Computed values

Within PBEsol+SOC, rhombohedral In1 S1 Sc2 [R$\bar{3}$m] is found to have a density of states within about 0.2 eV of the Fermi level of 0.519 states/eV per atom and a mean Fermi velocity of 3.845 10⁵ m/s. monoclinic Fe4 Ga1 Zn1 [C2/m] (uud state) was studied in LDA, where its density of states within about 0.4 eV of the Fermi level equals 1.074 states/eV per atom, its spin polarisation near the Fermi level equals 7.84 %, its largest spin moment on one atom equals 1.920 μB and its energy relative to the parallel start equals 111.3 meV per Fe atom.